## 3C-SiC (F-43m, #216), substitutional Be impurity at the C site, q = +4, off-site relaxation to a geometry resembling Be_i + neighboring vacancy
HSE06 (partly with r2SCAN force constants) + T-matrix results
remark: not checked against measurements; the defect's scattering is probably a little low; a charged defect's resonance can depend on the cell's size; from a small supercell, whose images affect the defect strongly
frequency of the lowest phonon-scattering resonance, sharp or broad, determined from scattering phase shifts: 6.1 THz

## Si-terminated ZrSi2(021) with one Si atom in the surface plane replaced by Ga, b > a > c
r2SCAN+rVV10 on rescaled rev-vdW-DF2 geometries results
remark: the same calculation in rev-vdW-DF2 missed its lab check on pure metals
substitution energy E_sub with GaH3 gas minus 3/2 H2 as the Ga reservoir and solid Si as the Si reservoir: -1.36 eV
ΔE_seg (this site minus the equivalent site at 5.6 Å depth): -0.01 eV

## monoclinic P21/c Hf0.5Zr0.5O2 co-doped with Ge (3.12%) and Ce (3.12%) on the cation sublattice, zero external stress, random alloy modelled by one Hf15Zr15GeCeO64 SQS
r2SCAN+rVV10 results
effective coordination number of Ce: 6.6
mean bond length at Ce sites: 2.242 Å
effective coordination number of O: 3.4
mean bond length at O sites: 2.127 Å

## a-InGaZnO4 terminated by OH at an areal density of 6.9 nm⁻², band of the Al-O stretch of OH bonded to Al and In (one mode per cell) at the reacting site before the step O-H* + O-AlCl2* → (O)2AlCl* + HCl (earlier: AlCl3 monomer binds at O-H and loses Cl as HCl), 1.2 nm² surface cell
r2SCAN+rVV10 results
remark: one small patch, and a learned potential made the glass; other bonds also changed, which the equation doesn't show
bond length averaged over the stretching bonds: 1.786 Å
interatomic force constant along the bond axis, from the Cartesian Hessian: 13.2 eV/Å²

## α-Al2O3 (R-3c, #167), Ca-Si pair (Ca_Al–Si_Al), charge -1, spin 1/2, about C1 symmetry, nucleus: Al with 6 O at 1.83 to 2.02 Å, 3.43 Å from the atom with the most spin
HSE06 hybrid DFT results
remark: this charge is never the stable one; the isotropic part lacks core polarization
smallest-magnitude principal value of the ²⁷Al hyperfine tensor: 27.0 MHz
principal ²⁷Al hyperfine coupling of second-largest magnitude: 27.1 MHz
largest-magnitude principal component of A(²⁷Al): 31.7 MHz

## β-Ga2O3(010) fluorinated with 2.9 terminal F and 8.7 bridging F per nm², surface Ga atom (bonded to 2 O and 2 F, and to Cl of the adsorbate; 1.2 Å below the adsorbate-free surface's top heavy atom) beside reacted HfCl4 (split into Cl3Hf (on F and Ga) and Cl (on Ga)), surface coverage 0.73 nm⁻²
HSE06 ΔSCF on r2SCAN+rVV10 geometries results
remark: its lab check passed, but had no case like this; the surface is metastable, as it has a lower form; other products may be lower
ΔEB(Ga 2p3/2) relative to the substrate line: 0.51 eV

## reactant complex of the gas-phase abstraction W((CH3)3CN)2(N(CH3)2)2 + OH → W((CH3)3CN)2(CH3NCH2)(N(CH3)2) + H2O, doublet state
PW6B95-D3(BJ)//ωB97X-D3(BJ) results
remark: not checked against measurements
298 K enthalpy referenced to the isolated reactants: -166.9 kJ mol⁻¹

## c-In2O3, Al-N pair (Al_In–N_O), charge 0, C1 symmetry, local vibrational mode: the 3rd highest of 3, in a phonon gap
r2SCAN meta-GGA results
mode kinetic energy fraction on the defect Al: 0.25
modal KE fraction (O neighbour, 2.01 Å from defect Al): 0.16
mode kinetic energy fraction on the defect N: 0.03
modal KE fraction (O neighbour, 1.95 Å from defect Al): 0.03
modal KE fraction (O neighbour, 1.97 Å from defect Al): 0.02
modal KE fraction (In neighbour, 2.16 Å from defect N): 0.02

## P63mc ZnO containing 2.6×10²¹ cm⁻³ of Bi_Zn substitutional defects (6.25% of Zn sites), periodic neutral impurities, r2SCAN lattice of the undoped host, spin-orbit coupling neglected
r2SCAN meta-GGA results
remark: not checked against measurements
Bloch character of the unfolded band at the Fermi energy: 54 %
Bi contribution to the band at the Fermi level: 16 %
wavefunction weight of the undoped band on the replaced atom at kF: 2.6 %

## amorphous In-Ga mixed oxide with a molar In-to-Ga ratio of 3:1, In atom (bonded to 5 O; 2.86 Å from the defect) at interstitial H (charge -1; as a hydroxyl; nearest metals Ga at 2.4 Å, In at 2.6 Å, In at 2.7 Å, In at 2.8 Å and In at 2.9 Å)
r2SCAN meta-GGA results
remark: such values missed their lab check, which had only other elements; a learned potential made the glass; metals trap two of the electrons, and in HSE06 such forms are almost never as stable as charge +1; includes a lasting rearrangement of the glass
¹¹⁵In quadrupole coupling C_Q (eQV_zz/h): 385 MHz
EFG asymmetry parameter η: 0.65

## cubic GaAs, Sn-vacancy pair (Sn_Ga–V_As), charge +1, spin 1/2, about Cs symmetry, nucleus: Ga with 4 As at 2.45 to 2.46 Å, 4.13 Å from the atom with the most spin, mean of 2 alike
DD-PBE0 on HSE06 geometries results
remark: this charge is never the stable one
net spin within the atom's Voronoi cell: 0.025 electrons

## bare Ir(111), band of the Ir-Si stretch of Si bonded to three C and Ir (mixed with the skeletal bend at Si bonded to three C and Ir; one mode per cell) at the reacting site before the step Cl* + SiMe3* → SiMe3Cl (earlier: SiMe3Cl dissociates at its bond to Cl), 1.0 nm² cell
r2SCAN+rVV10 results
remark: not checked against measurements
absolute IR intensity A per cell (E-field perpendicular to the surface): 13 km/mol

## Co(iPr-amd)2/Si3H8 thermal ALD of CoSi on Co/Si-terminated CoSi(100), doses: 10 Pa for 2 s then 100 Pa for 10 s, with 5 s purges, iPr-amd: N,N'-diisopropylacetamidinate
a mean-field microkinetic model on RPBE//rev-vdW-DF2 (worse than guessing on published processes) results
remark: this model missed its lab check; growth from the precursor alone may be false; the precursor already loosens a ligand as it lands; the model has no sink for the precursor's carbon, so any that stays limits growth; the precursor may be bound too weakly, as this method favours another spin; no growth of CoSi; that may be false, as this functional puts deposition too far uphill
net growth per cycle (GPC) of Co at 100 °C: 0.00 atoms/nm²
net growth per cycle (GPC) of Si at 100 °C: 0.00 atoms/nm²
net growth per cycle (GPC) of Co at 200 °C: 0.00 atoms/nm²
net growth per cycle (GPC) of Si at 200 °C: 0.00 atoms/nm²
net growth per cycle (GPC) of Co at 300 °C: 0.00 atoms/nm²
net growth per cycle (GPC) of Si at 300 °C: 0.00 atoms/nm²

## amorphous In-Zn oxide (In:Zn = 1:3), O atom (bonded to 2 In and 2 Zn; 1.93 Å from the defect) at interstitial H (charge -1; as a hydroxyl; nearest metals Zn at 2.5 Å, Zn at 2.6 Å, Zn at 2.7 Å, Zn at 2.7 Å and Zn at 2.8 Å)
r2SCAN meta-GGA results
remark: such values missed their lab check; a learned potential made the glass; it may ionize in a larger cell; metals trap two of the electrons, and in HSE06 such forms are almost never as stable as charge +1; includes a lasting rearrangement of the glass
C_Q(¹⁷O): 3.14 MHz
EFG asymmetry parameter η: 0.24

## ion-pair channel of gas-phase W(CO)4(thf) under electron impact, e⁻ + W(CO)4(thf) → W(CO)4⁻ + C4H8O•⁺ + e⁻, thf: tetrahydrofuran
PBE0-D3(BJ)//ωB97X-D3(BJ) results
remark: not checked against measurements
thermodynamic threshold (T = 0 K): 8.55 eV

## single Re adatom on hydroxylated monoclinic HfO2(-111), with 2.3 terminal OH and 2.3 bridging OH per nm², including reactions with the surface
rev-vdW-DF2 results
remark: the same calculation in r2SCAN+rVV10 missed its lab check; may include a change of the surface itself; it reacts with the surface, and a lower structure may well be missing
adsorption energy relative to the isolated gas-phase atom (positive = exothermic): 2.24 eV

## amorphous In-Zn mixed oxide with a molar In-to-Zn ratio of 1:1, O atom (bonded to 1 In and 3 Zn; 3.08 Å from the defect) at interstitial H (charge -1; as a hydroxyl; nearest metals In at 2.6 Å, Zn at 2.6 Å, In at 2.6 Å, In at 2.9 Å and Zn at 2.9 Å)
LAK on r2SCAN geometries results
remark: such values missed their lab check; a learned potential made the glass; metals trap two of the electrons, and in HSE06 such forms are almost never as stable as charge +1; includes a lasting rearrangement of the glass
C_Q(¹⁷O): 2.25 MHz

## Ta diffusion along the Σ11 (113)[1-10] symmetric tilt grain boundary in fcc Rh
r2SCAN meta-GGA results
remark: this method missed its lab check
Em of the substitutional Ta–Rh vacancy pair along [1-10]: 0.89 eV
Em of the substitutional Ta–Rh vacancy pair along [33-2]: 1.93 eV

## the sublimation Al2(C6H14NO)2(tBu)4(s) → Al2(C6H14NO)2(tBu)4(g) (C6H14NO has SMILES CC(C)(C)NCC[O-]), molecular crystal, space group P21/c, 2 formula units per primitive cell, hypothetical packing copied from the Ga analogue
rev-vdW-DF2 results
remark: this method missed its lab check on differences between like compounds; this functional's sublimation energies depend on the pseudopotentials
static-lattice sublimation energy: 166.3 kJ mol⁻¹
molar enthalpy of sublimation at T = 298 K, taken as the electronic sublimation energy minus 2RT: 161.3 kJ mol⁻¹
rigid-molecule static sublimation energy (in-crystal molecular geometry): 174.8 kJ mol⁻¹
ΔE_relax (isolated molecule, crystal geometry → optimized geometry): -8.6 kJ mol⁻¹

## α-cristobalite SiO2(101) surface with 4.9 single silanol groups per nm², band of the scissor of CH2 bonded to C and O (2 modes per cell) at the reacting site after the step O-HfCl3* + glycol → O-HfCl2(OCH2CH2OH)* + HCl (earlier: HfCl4 binds at O-H and loses Cl as HCl), 1.6 nm² surface cell
rev-vdW-DF2 results
remark: not checked against measurements; the product may have lower forms
absolute IR intensity A per cell (E-field perpendicular to the surface): 6.5 km/mol

## single Cu adatom on graphene with its in-plane lattice constant expanded by 1.5% in both directions
r2SCAN+rVV10 results
adatom–C bond length (shortest) at the lowest-barrier diffusion transition state: 2.06 Å
hTS of the easiest hop (zero at the clean surface's outermost atom): 2.10 Å
QTAIM (Bader) charge at the saddle point of the lowest-barrier hop: 0.14 e
magnitude of the Hirshfeld atomic spin population N↑ − N↓ of the adatom at the easiest hop's saddle point: 0.74 Bohr magnetons

## F on O's site in amorphous Ga-Zn oxide (Ga:Zn = 1:2), at an O site originally bonded to Ga at 1.85 Å, Zn at 2.01 Å, Zn at 2.01 Å, Zn at 2.10 Å
HSE06 (relaxed in HSE06) results
remark: a learned potential made the glass; not checked against measurements; one site in one model; may include the glass's own relaxation
charge-state transition level (+/−) under the CBM: 0.04 eV

## SiHCl2 adsorbed on Si-terminated MnP-type RhSi(011) (axes b < a < c) precovered with 12.6 Si per nm², supercell area of 1.58 nm²
r2SCAN+rVV10//rev-vdW-DF2 results
remark: the same calculation in rev-vdW-DF2 missed its lab check on clean surfaces; the search may have missed a lower arrangement of the layer
E_form (ref. HCl(g), SiH4(g), H2(g)): -2.56 eV

## bare Mo(211) following sulfur adsorption, 4.1 × 10¹⁴ cm⁻² S added, reaction 1/2 S2(g) → S(surface), 0.97 nm² supercell
r2SCAN+rVV10 results
remark: this method missed its lab check; r2SCAN+rVV10's magnetism here may be an artefact
mean energy change of the reaction on going from zero to this coverage: -3.83 eV
mean reaction energy between 2.1 nm⁻² and this coverage: -3.85 eV

## bare Ge(100), with buckled dimers (p(2×2)), C atom (bonded to H, C and S, and to Ge of the surface; one of 2 alike) of intact adsorbed thiophene, coverage 0.78 per nm²
r2SCAN+rVV10 results
bonded C–H distance: 1.09 Å
C-C bond distance: 1.48 Å
bonded C–S distance: 1.82 Å
d(C–Ge_surf): 2.06 Å
z − z(top heavy atom of the adsorbate-free surface): 1.6 Å

## amorphous In-Ga-Zn oxide (In:Ga:Zn = 1:3:2), O atom (bonded to 1 Ga and 2 Zn; to 1 Ga and 3 Zn without the defect; 2.84 Å from the defect) at an O vacancy holding one H (charge +1; as H on metal; the missing O was bonded to 1 Ga and 3 Zn; nearest metals Zn at 1.9 Å, Zn at 1.9 Å, Ga at 2.4 Å, Zn at 3.0 Å and Ga at 3.4 Å)
r2SCAN meta-GGA results
remark: not checked against measurements; a learned potential made the glass; without the cell's charged background, about 0.2 eV higher per unit of positive charge; with the core hole its sign may differ
initial-state contribution to the O 1s binding energy shift from the average over O atoms in the defect-free film: -0.50 eV
O 1s binding energy shift in the initial-state approximation, relative to the same atom without the defect: -0.86 eV

## a bilayer of α-In2Se3-type In2S3 (fourfold side down) on α-In2Se3-type In2S3 (fourfold side up) in AcBbA BcCaB stacking, at +2% biaxial strain, sites lettered from the bottom, anions in capitals
r2SCAN+rVV10 results
remark: not checked against measurements; a layer's own planes slip at some shifts, so it may keep its form only by symmetry
computed band gap: 1.3 eV

## amorphous In-Ga-Zn oxide (In:Ga:Zn = 1:4:1), Zn atom (bonded to 4 O; 3.25 Å from the defect) at an O vacancy holding one H (charge +1; as H on metal; the missing O was bonded to 1 In, 1 Ga and 1 Zn; nearest metals Ga at 1.9 Å, In at 2.1 Å, Zn at 2.2 Å, Ga at 3.5 Å and Zn at 3.6 Å)
r2SCAN meta-GGA results
remark: not checked against measurements; a learned potential made the glass; without the cell's charged background, about 0.2 eV higher per unit of positive charge; with the core hole its sign may differ
initial-state contribution to the Zn 1s binding energy shift from the average over Zn atoms in the defect-free film: 0.14 eV
Zn 1s binding energy shift in the initial-state approximation, relative to the same atom without the defect: 0.02 eV

## amorphous-phase MgSiO3, reaction Mg-O + NH3 → Mg-NH2 + H-O of one molecule with one Mg-O bond, one scissile bond of 1.91 Å picked for a low-energy TS, attacked Mg centre bearing 5 O, departing O bearing 1 Si and 2 Mg at 88° and 170° to the scissile bond
transition-state theory on r2SCAN+rVV10 results
remark: not checked against measurements; a learned potential made the glass; other bonds change too; includes the molecule's move from another atom, where it may react more easily; the attacked bond doesn't fully break; no tunnelling or back reaction
decadic logarithm of the kinetic prefactor in s⁻¹ with the zero-point vibrational term at 25 °C: 14.0
decadic logarithm of the kinetic prefactor in s⁻¹ with the zero-point vibrational term at 400 °C: 13.4
decadic logarithm of the kinetic prefactor in s⁻¹ with the zero-point vibrational term at 900 °C: 13.2

## w-AlN, O-Sc pair (O_N–Sc_Al), lowest-energy configuration for each charge state
DD-r2SCAN results
remark: not checked against measurements
algebraically smallest eigenvalue of Pij, the elastic dipole tensor, in the -1 charge state with EF at the valence-band edge (positive if the crystal expands): 9.9 eV
intermediate principal value of the elastic dipole tensor (positive = expansive) for charge state -1, Fermi level at the VBM: 19.8 eV
maximum eigenvalue of the elastic dipole tensor Pij for q = -1 and EF = E_VBM (positive = expansive): 22.1 eV

## gaseous HfBr(NMe2), name: bromo(dimethylamido)hafnium
binary-encounter-Bethe (BEB) theory on G0W0 levels//ωB97X-D3(BJ) results
remark: not checked against measurements; the spin-orbit correction may lower a closed shell slightly too much
maximum total electron-impact ionization cross section: 18.7 Å²
electron ionization (EI) cross-section peak energy: 62 eV

## Fe on Ga's site with added H near the interface of Al2O3 on GaN(0001), 3.4 Å into the GaN from interface 1, the Ga face, (0001), of GaN against Al2O3
r2SCAN meta-GGA results
remark: one site in one model; the passivant doesn't stay bonded at the defect; its depth differs with its charge; not checked against measurements
(+1/0) charge transition level above the VBM of GaN: 0.99 eV